{"formula": "MgGeSi2N4", "sg": "I-4", "xc": "PBEsol", "remark": "doubtful: it includes the strain energy of another functional's geometry", "energy of formation [eV per atom]": -0.70}